Within hybrid DFT (HSE06), LaInS<sub>3</sub> [Pnma] is found to have a calculated E<sub>g</sub> (direct) of 2.02 eV and a calculated band gap with SOC of 1.80 eV. Within hybrid DFT (HSE06), LiSbO3 [R-3] is found to have a calculated E<sub>g</sub> (direct) of 4.76 eV and a calculated band gap with SOC of 4.59 eV. Gd<sub>3</sub>AlO<sub>6</sub> [Cmc2<sub>1</sub>] was studied in hybrid DFT (HSE06), where its calculated E<sub>g</sub> (direct) equals 5.93 eV and its calculated band gap with SOC equals 5.79 eV. hedenbergite (CaFeSi<sub>2</sub>O<sub>6</sub>) was studied in hybrid DFT (HSE06), where its calculated E<sub>g</sub> (direct) equals 3.62 eV. CdBeO<sub>2</sub> [I-42d] was studied in DFT (r2SCAN), where its calculated E<sub>g</sub> (direct) equals 2.01 eV. Within hybrid DFT (HSE06), GeTeO<sub>5</sub> [P2<sub>1</sub>] is found to have a calculated E<sub>g</sub> (direct) of 3.58 eV and a calculated band gap with SOC of 3.58 eV. Within hybrid DFT (HSE06), CaSiO3 [Pbca] is found to have a calculated E<sub>g</sub> (direct) of 6.56 eV. cubic PbTiO3 [Pm-3m] was studied in hybrid DFT (HSE06), where its calculated E<sub>g</sub> (direct) equals 2.73 eV and its calculated band gap with SOC equals 2.68 eV. NdZnSbO [P4/nmm] was studied in HSEsol (remark: 4f levels left out), where its calculated E<sub>g</sub> (direct) equals 0.80 eV. RbAg<sub>3</sub>Te<sub>2</sub> [P-1] (non-spin-polarized) was studied in r2SCAN+rVV10, where its calculated E<sub>g</sub> (direct) equals 0.65 eV. Ga<sub>3</sub>AlP<sub>4</sub> [I-42m] was studied in DFT (r2SCAN), where its calculated E<sub>g</sub> (direct) equals 1.94 eV. LiNb<sub>13</sub>O<sub>33</sub> [C2/m] was studied in r2SCANh, where its calculated E<sub>g</sub> (direct) equals 3.51 eV, its calculated band gap with SOC equals 3.07 eV, its calculated density equals 4.41 g/cc and its decomposition energy ΔE<sub>d</sub> (compound minus competing phases) equals 20 meV per atom. Within hybrid DFT (HSE06), tavorite-type V(PO<sub>4</sub>)F is found to have a calculated E<sub>g</sub> (direct) of 2.87 eV. sulvanite-type Cu<sub>3</sub>VTe<sub>4</sub> was studied in hybrid DFT (HSE06), where its calculated E<sub>g</sub> (direct) equals 1.34 eV. Within hybrid DFT (HSE06), AcAs [Fm-3m] is found to have a calculated E<sub>g</sub> (direct) of 0.73 eV. Mg<sub>2</sub>HgSe<sub>3</sub> [Imm2] was studied in hybrid DFT (HSE06), where its calculated E<sub>g</sub> (direct) equals 2.14 eV.